(100) AlSc<sub>4</sub>N<sub>5</sub> surface in I4/m, thickness t = 3.5 Å by PBEsol => surface energy 1.79 J/m²
CsRbGeF6 in F-43m, (110) surface, 12.7 Å film by PBE => electron affinity 2.28 eV
(0001) InCu<sub>3</sub>O<sub>2</sub> surface in R-3m, thickness t = 9.7 Å by PBEsol => density of states within about 0.2 eV of the Fermi level 0.061 states/eV per atom
HfTiN in Cmmm, (100) surface, 10.4 Å film by PET-OMat-S (machine-learned potential) => surface energy 1.92 J/m²
MoWSi4 in P4/nmm by PET-MAD-S 1.6 (machine-learned potential) => shear modulus (Hill average) 178.9 GPa, Young's modulus (Hill average) 411.6 GPa, elastic constant C11 372.8 GPa, elastic constant C12 111.1 GPa, elastic constant C13 77.00 GPa, elastic constant C33 499.2 GPa
L12 MnNi3 in Pm-3m, (111) surface, 4.1 Å film by PBE => work function 4.74 eV
Li<sub>3</sub>FeN<sub>2</sub> in C2/c, Li<sub>Fe</sub><sup>0</sup>, 24-atom cell, μ<sub>i</sub> = μ<sub>i</sub>(pure element) by revTPSS (remark: doubtful: it includes the strain energy of another functional's geometry) => defect formation energy -0.27 eV
(11-20) Al<sub>2</sub>NP surface in P3m1, thickness t = 8.7 Å by r2SCAN => surface energy 0.37 J/m²